Computed values

Compound  Symmetry  System  experimental value  Method  Magnetic moment per atom [μB per atom]
trigonal FeCoAl  P3m1, no. 156  -  -  WC  0.71
MnIrCoAl  P4/nmm  +2.4% uniaxial strain along [001], other dimensions held  -  MS-B86bl  1.09
FeCo3Pt2Ni2  P-4m2  at 4 GPa  -  HSE06 hybrid DFT  1.42
tetragonal Ti3Cr2C2N3  I4mm, no. 107  at the lattice parameters of Zr3Cr2C2N3  -  MS1  0.55
tetragonal CoAu4Mg3  I4/mmm, no. 139  -  -  PBEsol+SOC  0.20
rhombohedral Ca2In3MnS8  R-3m, no. 166  -  -  HSE06 hybrid DFT  0.29
rhombohedral AlNiO3  R3c, no. 161  at the lattice parameters of TiNiO3  -  DFT (PBEsol)  0.20
L21 MnCo2Ge  -  under biaxial strain of +1.6% in the (001) plane  unstrained MnCo2Ge (L21, Fm-3m): saturation moment per atom 1.28 μB (spontaneous magnetisation at 4.2 or 5 K)  PBEsol+SOC  1.25
monoclinic Co3PdNi4  C2/m, no. 12  -  -  BEEF-vdW  0.99
IrCo5Ag2  Amm2  -0.5% uniaxial strain along [001]  -  r2SCAN meta-GGA  1.35
Mn5CuGe2  Amm2  -2% uniaxial strain along [010]  -  DFT (PBEsol)  1.03
monoclinic Hf3Zr2CrN6  P2/m, no. 10  uniaxially strained by +2% along [100]  -  r2SCAN meta-GGA  0.18